[PET-MAD-S 1.6 (machine-learned potential)] Rb4In4PoTe3 (Cm): polycrystalline transverse sound velocity = 1.650 km s⁻¹, Debye temperature from elastic constants = 159.4 K